Calculated properties

Formula  System  Method  Distance from the calcium centre to a ligand chlorine atom [Å]  Cl–Ca–Cl angle [deg]
gaseous CaCl2⁻  doublet, anion of: calcium dichloride  ωB97X-D3(BJ)  2.532  121